Calculated properties

rhombohedral AsTe3 [R-3m] by r2SCAN+rVV10 -> spectral extent of optical hyperbolicity 0.00 eV, ⟨ε_2^inter⟩ (800–2500 nm) 33